First-principles data

- InAlSbAs (P3m1): DFT-PBEsol volume 29 Å³ per atom
- IrRu3 (Pm-3m): DFT-PBEsol density of states within about 0.2 eV of the Fermi level 0.909 states/eV per atom, mean Fermi velocity 6.407 10⁵ m/s